DFT results

1. ZrTi3Mo4Ge4 in Pm: mBEEF (remark: doubtful: it includes the strain energy of another functional's geometry) mixing energy relative to ZrMoGe and TiMoGe in the Pnma structure 10.08 meV per atom